Computed values

Compound, Case, Theory, Remark, E − 0.875 E(perovskite BaTiO3) − 0.125 E(perovskite NdAlO3) [meV per formula unit]
perovskite BaTiO3 with 1 Nd for Ba and 1 Al for Ti in 8 formula units, "one quasi-random cell, stress-free", HSE06 on r2SCAN+rVV10 geometries, not checked against measurements; the frozen 4f shell biases this method, 129.7